First-principles data

crystal	system	method	remark	result
amorphous Si3N4 with 4.3 NH2 and 4.3 NH per nm²	tricarbonyl(trimethylenemethane)ruthenium adsorbed on a full inhibitor layer of trichloro(propyl)silane (bound by Si(nPr)Cl3 + H* → SiC3H7Cl2* + HCl; 2.6 per nm²), less one molecule per cell,, 1.16 nm² cell, gas at 10 Pa	transition-state theory on rev-vdW-DF2//r²SCAN+rVV10	not checked against measurements; one patch of a glass that a learned potential made; the slab has a lower form; with estimated vibrations	log10 of the equilibrium fractional coverage by the intact molecule, ignoring reactions (250 °C) -10.3
surface reaction NH* → H* + N* on the Si-terminated MnP-type RhSi(011) surface (axes b < a < c)	-	RPBE//rev-vdW-DF2	-	activation barrier from the adsorbed reactant 1.73 eV